Compound; Space group; Method; Calculated band gap [eV]
Cu2RhSe4Si; I-42m, no. 121; HSE06; 0.8